DFT results

## In6AlGaSb8 in #38
M08-HX results
computed E_gap: 2.9 eV

## Ti2Rh(110) surface in #139, 4.3 Å film
OFR2 results
computed E_gap: 0.0 eV
observed: bulk Ti2Rh (phase not stated): band gap = 0 eV (a metal, no gap)

## Al2AsN in #8
PBE0 results
computed E_gap: 2.9 eV

## BeZnGe2As4 in #82
r2SCAN results
computed E_gap: 0.9 eV